compound; space group; method; bulk modulus [GPa]
CsGa₇; R3̄m; r2SCAN meta-GGA; 44